Calculated properties

* GaS (gallium(II) sulfide), isolated sheet: HSE06@PBE computed band gap 3.5 eV